Computed values

With GGA-PBEsol, we obtain for monoclinic ordered Ge$_{0.5}$Si$_{0.5}$O$_2$ (P2$_1$) (under an applied pressure of 6 GPa) a longest distance from Si to its first shell of neighbours of 1.632 Å and a change in volume of -19.73 %. With GGA-PBEsol, we obtain for orthorhombic GeSi$_2$ (Imma) (under an applied pressure of 6 GPa) a longest distance from Si to its first shell of neighbours of 2.358 Å and a change in volume of -5.920 %.